Calculated properties

HSE06 run on Al8SbAs7 [F-43m], B on As's site, an ordered alloy, on the 4b site with 4 Al neighbours at a mean 2.48 Å (remark: may be too deep) finished: transition level above valence band (-1/-2) = 0.57 eV, transition level below conduction band (-1/-2) = 1.09 eV
RPBE//r2SCAN+rVV10 run on MgCl2(10-14), ligand transfer Cl* + SiI(CH3)3 → I* + SiCl(CH3)3, which hands I to a top Mg atom (originally bonded to 5 Cl), 1.56 nm² cell (remark: not checked against measurements; includes a rearrangement after desorption) finished: desorption energy of the gaseous product = -0.73 eV
HSE06 on r2SCAN geometries run on In-Ga-Zn oxide (amorphous, 5:1:6 metal atomic ratio), Ga atom (bonded to 4 O; 2.68 Å from the defect) at interstitial H (charge -1; as a hydroxyl; nearest metals In at 2.6 Å, In at 2.6 Å, In at 2.6 Å, Ga at 2.7 Å and Zn at 2.9 Å) (remark: such values missed their lab check; a learned potential made the glass; it may ionize in a larger cell; metals trap two of the electrons, and in HSE06 such forms are almost never as stable as charge +1; includes a lasting rearrangement of the glass) finished: quadrupole coupling C_Q of ⁷¹Ga = 20.9 MHz
r2SCAN+rVV10 run on BiSbTe₃ [P2/m], Al substituting for Sb (AlSb), chemically ordered alloy finished: Bader charge of the Al atom (defect charge 0) = 1.85 e
r2SCAN+rVV10 run on aminated monoclinic HfO2(001), with 3.8 bridging NH2 and 3.8 bridging OH per nm², reaction N-H* + ZnEt2 → N-ZnEt* + C2H6 (first ligand exchange), simulation box cross-sectional area: 1.06 nm2 finished: highest occupied level of the slab (before the step, relative to vacuum) = -6.02 eV, lowest unoccupied level of the slab (before the step, relative to vacuum) = -1.79 eV, change in the cell's outward dipole (at the transition state, from the surface before the step) = -0.04 e Å
r2SCAN+rVV10//rev-vdW-DF2 run on HCOOH* + Cl* → HCOO* + HCl* on Mo(321) (7.2 Cl/nm² precoverage), slab area 1.11 × 10⁻¹⁴ cm² per cell (remark: the same calculation in rev-vdW-DF2 missed its lab check on clean surfaces' barriers; the barrier may be too high, as the path starts above the reactants' lowest state; the layer rearranges into a higher form than its reference, and a lower one may exist; it binds differently on the clean surface) finished: energy of the transition state less that on the clean surface, both relative to the gas = 1.82 eV
ωB97X-V run on the reactant complex of the gas-phase protolysis ReCl5 + HN(CH3)2 → Re(N(CH3)2)Cl4 + HCl, triplet finished: Re-Cl distance (bond that the reaction breaks) = 2.29 Å, Re-Cl Mayer bond order (bond that the reaction breaks) = 1.04, H-N distance (bond that the reaction breaks) = 1.02 Å, H-N Mayer bond order (bond that the reaction breaks) = 0.94, Re-N distance (bond that the reaction forms) = 2.28 Å, Re-N Mayer bond order (bond that the reaction forms) = 0.47
r2SCAN with HSE06 band edges run on luzonite Ga₀.₇₅Al₀.₂₅As [P-43m], Co substituting for Al (CoAl), ordered alloy, at the chemical-potential limit that minimizes the defect formation energy, μ_Co = -0.17 eV and μ_Al = -0.91 eV referenced to the elements (remark: not checked against measurements) finished: formation energy with Fermi level at valence band top (charge +2) = 2.19 eV, formation energy with Fermi level at valence band top (charge +1) = 1.75 eV, formation energy with Fermi level at valence band top (charge -1) = 1.78 eV, formation energy with Fermi level at valence band top (charge -2) = 3.48 eV, formation energy with Fermi level at valence band top (charge -3) = 6.07 eV, formation energy with Fermi level in mid gap = 0.95 eV
RPBE-D3//r2SCAN+rVV10 run on hexafluoroacetylacetone (enol) adsorbed on Si(111), with one Cl on each top Si atom, coverage 0.87 × 10¹⁴ cm⁻², molecular state (remark: not checked against measurements) finished: adsorption energy (negative if bound) = -0.29 eV
PBEsol ΔSCF on HSE06 geometries run on Al2O3 on Al0.25Ga0.75N(0001), added O atom (bonded to 1 H at 0.96 Å, 1 Ga at 1.84 Å and 1 Al at 1.96 Å; 0.7 Å into the amorphous Al2O3 from the interface at the Ga face (0001) of Al0.25Ga0.75N) at a Ga dangling bond (backed by three N) with added OH (charge 0; 0.3 Å into the amorphous Al2O3 from the interface at the Ga face (0001) of Al0.25Ga0.75N) in a stack (remark: atoms' shifts narrowly missed their lab check; one small model of the interface; the glass has partly ordered) finished: core-level O 1s binding-energy shift (relative to the mean line inside the amorphous Al2O3 without the defect) = 0.93 eV, initial-state part of the O 1s shift (relative to the mean line inside the amorphous Al2O3 without the defect) = 0.78 eV, final-state (screening) part of the O 1s shift (relative to the mean line inside the amorphous Al2O3 without the defect) = 0.15 eV
transition-state theory on r2SCAN+rVV10 run on otherwise H-covered diamond(110), reaction PH3(g) → PH2* + H* (dissociative adsorption) at two bonded surface atoms (bare C and bare C), 1.07 nm² cell (remark: this method missed its lab check on barriers) finished: log10 of the rate of crossing the barrier in s⁻¹ (from the gas at 1 Torr, per free site, 700 °C) = 3.9, log10 of the rate of crossing the barrier in s⁻¹ (from the gas at 1 Torr, per free site, 900 °C) = 4.0, log10 of the rate of crossing the barrier in s⁻¹ (from the gas at 1 Torr, per free site, 1100 °C) = 4.1
rev-vdW-DF2 run on monolayer of ZrS₂ atop a polar Al₂Se₃ monolayer isostructural with α-In₂Se₃, 1×1 on 1×1 unit cells, mismatch taken up by the polar layer, its dipole directed away from ZrS₂, which is on the side with sixfold coordination (remark: not checked against measurements) finished: valence band maximum relative to the vacuum above = -6.455 eV, conduction band minimum relative to the vacuum above = -5.517 eV
PBEsol with a finer k-mesh on r2SCAN+rVV10 geometries run on short-circuited Ru(0001)/Pca2_1-ZrO₂(001)/Ru(0001) heterostructure, 8 cation planes thick, hcp Ru strained to fit the film, abrupt single-domain model, polarization counted from cubic fluorite, polarized from bottom to top, with one O moved from the film's outermost layer into the electrode at the top interface, one per 80 Å², neutral cell (remark: the same calculation in r2SCAN+rVV10 missed its lab check; the electrode is strained by up to 5.5%; includes a slide or shear of the stack) finished: energy to move that O into the electrode = 3.98 eV
CCSD(T)//ωB97X-D3(BJ) run on gas-phase proton-transfer reaction SiHCl₂F + HF → SiCl₂F₂ + H₂ (remark: the same calculation in ωB97M-V missed its lab check on activation energies) finished: activation enthalpy at 298 K (from separated reactants, singlet path) = 143.4 kJ/mol
B2GP-PLYP-D3(BJ)//ωB97X-D3(BJ) run on gas-phase ion-pair formation e⁻ + SiH(NMe2)3 → SiH(NMe2)2⁻ + NMe2⁺ (rearranged) + e⁻ (remark: not checked against measurements) finished: thermochemical threshold energy at 0 K = 8.92 eV
PBEsol on HSE06 geometries run on hexagonal GaN, Ge–N defect pair (Ge_Ga–Nᵢ), charge +1, spin 1/2, about C1 symmetry, nucleus: Ga with 4 N at 1.90 to 1.93 Å, 1.9 Å from the atom with the most spin (remark: the isotropic part lacks core polarization) finished: isotropic ⁶⁹Ga hyperfine coupling a = 36.7 MHz, axial ⁶⁹Ga hyperfine coupling b (A∥ = a + 2b) = 11.2 MHz
LAK ΔSCF on r2SCAN geometries run on TiN(001)/m-HfO₂(010)/TiN(001) stack with 7.5 extra O atoms per nm², added O atom (bonded to 4 Ti at 1.98 to 2.27 Å; 0.3 Å into the electrode from the electrode's outer plane) at interstitial O (0.3 Å into the electrode from the electrode's outer plane) in a stack (remark: atoms' shifts narrowly missed their lab check; one small model of the interface; includes a wider rearrangement of the stack; atoms move off their sites) finished: core-level O 1s binding energy (from the Fermi level, calibrated to one measured line) = 530.38 eV
HSE06 on r2SCAN geometries run on In-Ga-Zn oxide (amorphous, 1:4:1 metal atomic ratio), O atom (bonded to 2 In and 2 Ga at 1.91 to 2.31 Å), sample 4, generated by quenching, no defect introduced (remark: such values missed their lab check; a learned potential made the glass) finished: quadrupole coupling C_Q of ¹⁷O = -2.27 MHz
r2SCAN+rVV10 run on a free-standing (100) film of 8 cation layers cut from rock salt (Fm-3m) AlN, 2×2 cell, with 2 HF taken up on each face per 32 Å² cell (remark: not checked against measurements; it may have no barrier to the lower form; only metastable) finished: mean bond length of F bound to 1 cation (at the surface) = 1.70 Å, mean Bader charge of F bound to 1 cation (at the surface) = -0.85 e, mean bond length of N bound to 5 cations (at the surface) = 1.96 Å, mean Bader charge of N bound to 5 cations (at the surface) = -2.42 e, mean bond length of NH bound to 5 cations (at the surface) = 2.10 Å, mean Bader charge of NH bound to 5 cations (at the surface) = -1.66 e
TASK on r2SCAN+rVV10 geometries run on Ru-doped 2H-MoSe₂ (P63/mmc) with 4.17% of Mo sites substituted (6.7×10²⁰ cm⁻³), bulk vdW solid, neutral dopant array, undoped-host lattice parameters from r2SCAN+rVV10, site point group mm2, SOC off (remark: not checked against measurements; another form is close in energy, and other methods may prefer it) finished: shift on doping of the lowest level into which the valence band edge splits = -0.076 eV, spectral weight of the lowest level into which the valence band edge splits = 87 %, shift on doping of the second-lowest level into which the valence band edge splits = 0.311 eV, spectral weight of the second-lowest level into which the valence band edge splits = 9 %
RPBE on r2SCAN geometries run on TiSi₂ [Cmcm], Fe substituting for Ti (FeTi), chemical potentials bounded by the elemental phases or spontaneous vacancy formation, competing compounds not considered (remark: not checked against measurements) finished: solution energy (Ti-rich, Fe from bulk Fe) = 2.15 eV, solution energy (Si-rich, Fe from bulk Fe) = 0.78 eV
LAK on r2SCAN geometries run on amorphous Ga-Zn oxide (Ga:Zn = 1:5), Zn atom (with a share of the trapped electrons; neighbours O at 1.96, 1.99 and 2.07 Å; nearest metal Zn at 2.43 Å; 3.03 Å from the defect) at interstitial H (charge -1; as a hydroxyl; nearest metals Zn at 2.2 Å, Zn at 2.4 Å, Zn at 2.4 Å, Zn at 2.4 Å and Zn at 2.8 Å) (remark: such values missed their lab check; a learned potential made the glass; it may ionize in a larger cell; metals trap two of the electrons, and in HSE06 such forms are almost never as stable as charge +1; includes a lasting rearrangement of the glass) finished: quadrupole coupling C_Q of ⁶⁷Zn = -10.1 MHz, field-gradient asymmetry η = 0.77
ωB97M-V//ωB97X-D3(BJ) run on the reactant complex of the gas-phase protolysis Ga(CH3)2(NH2) + NH3 → Ga(CH3)(NH2)2 + CH4, singlet (remark: not checked against measurements) finished: enthalpy at 298 K relative to the separated reactants = -59.0 kJ/mol
a mean-field microkinetic model on r2SCAN+rVV10//rev-vdW-DF2 (worse than guessing on published processes) run on thermal ALD of Pt on Pt(111) from Pt(CH3)2(cod), then N2H4, doses: 10 Pa for 2 s then 100 Pa for 10 s, with 5 s purges, cod: 1,5-cyclooctadiene (remark: this model missed its lab check; the precursor already loosens a ligand as it lands; the model has no sink for the precursor's carbon, so any that stays limits growth; no growth of Pt, with solid C favoured; that may be false, as this functional puts deposition too far uphill) finished: net Pt growth per cycle (100 °C) = 0.00 atoms/nm², net Pt growth per cycle (200 °C) = 0.00 atoms/nm²
DD-PBE0 on HSE06 geometries run on alpha-Al₂O₃, Y–Y defect pair (YAl–YAl), charge +2, spin 1, about C1 symmetry, nucleus: Al with 6 O at 1.83 to 1.98 Å, 1.87 Å from the atom with the most spin (remark: the isotropic part lacks core polarization) finished: isotropic ²⁷Al hyperfine coupling a = -10.0 MHz, axial ²⁷Al hyperfine coupling b (A∥ = a + 2b) = 0.47 MHz
r2SCAN run on V₂N [P-31m], vacancy-mediated migration of Mg, occupying the V lattice site, associated with a missing V atom (remark: not checked against measurements) finished: solute-vacancy binding energy (positive if they attract) = 0.26 eV
LC-ωPBE-D3(BJ)/SMD//B3LYP-D4 run on cleavage of the B–O bond in the borosilicate glass model cluster BF₂–OSi(OH)₃ by aqueous F⁻, 3 additional explicit water molecules, 1 M etchant, associative mechanism (remark: this method missed its lab check; the change with temperature is unreliable; the vibrations don't confirm a saddle) finished: log10 of the Eyring rate per bond in s⁻¹ (80 °C, 1 mol/L of etchant) = -1.3
ωB97X-D3(BJ) run on gaseous YH(OiPr)2⁻, doublet, anion of: hydridodiisopropoxoyttrium finished: Y-H distance (center to ligand) = 2.068 Å, Y-O distance (center to ligand) = 2.051 Å, H-Y-O angle = 107 degrees, O-Y-O angle = 110 degrees
HSE06 run on SiO2 on Si0.5Ge0.5(001) strained to Si, Si dangling bond (backed by two Si and one Ge, a model of the Pb1 centre) near the interface, 1.0 Å into the Si0.5Ge0.5 from interface 1, total charge 0, reaction: Si• + HF → Si-F + H (remark: one path at one site in one model; the released atom ends up bonded, not free; not checked against measurements) finished: reaction energy (final less initial state) = 0.29 eV
HSE06 run on V_N defect in the interface region of Al₂O₃ on GaN(0001), depth 6.2 Å in the GaN, N-polar (000-1) face against Al₂O₃, interface 2 (remark: one site in one model; this method missed its lab check) finished: transition level above valence band of GaN (+3/+1) = 0.39 eV, transition level above valence band of GaN (+1/0) = 3.01 eV, transition level above valence band of GaN (0/-1) = 3.11 eV
r2SCAN ΔSCF on r2SCAN+rVV10 geometries run on clean TiN(100) surface, N atom (bonded to 2 C and Ta; N-C 1.44 Å, N-Ta 2.06 Å) of intact adsorbed Ta(NMe2)5, coverage = 0.86/nm2 (remark: not checked against measurements) finished: initial-state part of the N 1s shift (relative to N bonded to 2 C and Ta in gaseous Ta(NMe2)5, a mean over 5 such atoms, after adding the adsorbate-free surface's work function) = -0.10 eV
r2SCAN run on InGaZnO₄ (amorphous, low density, 5.53 g/cm³), Zn atom (bonded to 4 O; 3.98 Å from the defect) (the higher in shift of 2 such) at an O vacancy holding one H (charge -1; as H on metal; the missing O was bonded to 1 Ga and 2 Zn; nearest metals Zn at 1.2 Å, Zn at 1.8 Å, Ga at 1.9 Å, Zn at 3.3 Å and Ga at 3.8 Å) (remark: not checked against measurements; a learned potential made the glass; it may ionize in a larger cell; metals trap two of the electrons, and in HSE06 such forms are almost never as stable as charge +1; without the cell's charged background, about 0.2 eV higher per unit of positive charge; with the core hole its sign may differ) finished: initial-state Zn 1s binding-energy shift (relative to its element's mean in the defect-free film) = -0.15 eV, initial-state Zn 1s binding-energy shift (relative to the same atom without the defect) = -0.01 eV